First-principles data

Crystal & Symmetry & Theory & Result \\
\hline
Rh$_{4}$AgIn$_{5}$ & P4/mmm & r2SCAN & occupation n_5p per In atom 2.1; DOS-weighted average of E − E$_{F}$ over occupied In 5p states -4.17 eV \\
thallium thiocyanate & Pbcm & r2SCAN & occupation n_2p per N atom 3.6; VBM-referenced center of mass of the occupied N 2p partial DOS -3.79 eV; occupation n_3p per S atom 4.2; VBM-referenced center of mass of the occupied S 3p partial DOS -2.74 eV \\
K$_{2}$AgBr$_{3}$ & Pnma & r2SCAN+rVV10 & energy above hull (E$_{hull}$) 4 meV/atom; E$_{coh}$ per atom 3.04 eV per atom; volumetric mass density 3.80 g/cc \\
TaCoRhCu & Pmmm & r2SCAN & average QTAIM atomic volume of Ta 12.6 Å3; average QTAIM atomic volume of Co 12.2 Å3; average QTAIM atomic volume of Rh 16.1 Å3; average QTAIM atomic volume of Cu 11.4 Å3 \\
C13H14FNO7S & P21 & r2SCAN+rVV10 & electron effective mass along an axis tilted 13 degrees from [10$\bar{1}$] 7.2 m_0; electron effective mass m* along a direction tilted 22° from the reciprocal axis a* 8.8 m_0 \\
Ca$_{4}$PdCu & C2/c & r2SCAN & E$_{f}$ -0.3 eV per atom \\
Pt$_{3}$Si & P4/mbm & r2SCAN & K$_{0}$ 238 GPa \\
Rb$_{2}$MnCl$_{2}$F$_{2}$ & I4/mmm & r2SCAN+U shifted to the HSE06 gap & ordinary index n$_{o}$ at 589 nm (E ⊥ c) 1.60; refractive index along the c axis at 589 nm 1.64 \\
SrMoF$_{6}$ & R$\bar{3}$ & r2SCAN+U & hole effective mass m$_{h}$* in the (001) plane 23 m_0; hole eff. mass (c direction) 13 m_0 \\
Ca$_{5}$In$_{2}$ & Ibam & r2SCAN & ε$_{2}$ at 3 eV excluding the intraband (Drude) term 5.5; ε$_{2}$ at 5 eV excluding the intraband (Drude) term 3.2 \\
SrIrPdSn2 & P4/nmm & r2SCAN & nearest-neighbour bond length d(Ir–Sn) 2.64 Å; nearest-neighbour bond length d(Pd–Sn) 2.69 Å; nearest-neighbour bond length d(Sr–Sn) 3.42 Å \\
RbAu$_{2}$PS$_{4}$ & I222 & r2SCAN+rVV10 & average QTAIM charge of Rb 0.85 e; average QTAIM charge of Au 0.13 e; average QTAIM charge of P 1.34 e; average QTAIM charge of S -0.61 e \\
Ni$_{3}$Co$_{2}$Te$_{8}$ & C2/m & r2SCAN & average QTAIM charge of Ni 0.13 e; average QTAIM charge of Co 0.18 e; average QTAIM charge of Te -0.09 e \\
Fe3Pd4Cu & P4/mmm & r2SCAN & average QTAIM charge of Fe 0.61 e; average QTAIM charge of Pd -0.51 e; average QTAIM charge of Cu 0.20 e \\
KPbRhBr$_{6}$ & P$\bar{3}$1c & r2SCAN+rVV10 & E$_{f}$ -1.0 eV per atom \\
Y$_{3}$Ir$_{2}$Pd & P4/mmm & r2SCAN & volume 20 Å^3/atom \\